Simulation summary

## Ta-Nb-Co compound Ta6NbCo6 (R-3m)
PBEsol results
remark: without LO-TO splitting
top zone-centre optical mode: 321 cm-1

## WHfS2Te2 (Cm)
rev-vdW-DF2 results
cell length a: 6.026 Å
b-axis length: 3.491 Å
cell length c: 13.28 Å
ρ: 8.102 g/cm^3
mean NN distance: 2.595 Å
mean interatomic distance between tungsten and its 6 nearest neighbouring atoms: 2.609 Å

## rutile IrO2, Nb_{Ir} defect, 1 in 8
TM results
remark: doubtful: it includes the strain energy of another functional's geometry
energy of substitution: -5.59 eV

## Ag2SrSbAs (P4/nmm), (100) face, 11.5 Å film
HISS results
work function φ: 4.40 eV

## Hf-Zr compound HfZr3 (Pmm2), neutral Zr_{i} defect, 32-atom cell
r2SCAN results
DOS within ~0.4 eV of E_F: 1.016 states/eV per atom

## L12 Fe3Pt (Pm-3m), (311) surface, 5.5 Å film
r²SCAN+rVV10 results
work function φ: 4.42 eV

## Sc-Pt-In compound ScPt2In (Fm-3m), (110) face, 9.2 Å film
r2SCAN results
surface energy σ: 1.14 J m⁻²

## RuAsO4 (I41md), S_{O} defect (next to 2 As and 1 Ru), 1 in 16
PBEsol results
remark: doubtful: the cell isn't fully relaxed
DOS within ~0.4 eV of E_F: 0.402 states/eV per atom

## Fe-Co-Pt-Ni compound FeCo3PtNi3 (R-3m), Mn_{Fe} defect, 1 in 4
HSE06 results
remark: doubtful: it includes the strain energy of another functional's geometry
energy of substitution: -0.07 eV

## lithium oxide (Li2O), (311)-oriented film, about 14 Å thick
HSEsol results
theoretical electronic band gap: 3.97 eV

## Ca-Au-In compound Ca4Au5In (P4/mmm), neutral V_{In} defect, 40-atom cell, from the pure elements
r2SCAN results
ΔE_f: 0.62 eV

## Ruddlesden-Popper Sr3Fe2O6 (I4/mmm), Cd substituting for Fe, 1 in 8
r2SCAN results
remark: not the ground state
cell length a: 3.927 Å
cell length c: 20.03 Å
mean dopant-site bond length (CN = 5): 2.169 Å
volume change per atom: 1.696 %